| Compound | Symmetry | Theory | Volume [Å³/atom] |
|---|---|---|---|
| Al3GaP4 | P-43m | GGA-PBEsol | 20 |